{"compound": "Sr3HfFe2O9", "space_group": "P-3m1", "method": "DFT (r2SCAN)", "largest local magnetic moment (spin contribution) [Bohr magnetons]": 3.363}
{"compound": "Nb₆Mn₅Ru", "space_group": "Immm, No. 71", "system": "(001) face, 19.4 Å film", "method": "hybrid DFT (HSE06)", "density of electronic states g(E) within roughly 0.2 eV on either side of the Fermi level [states/eV per atom]": 0.359}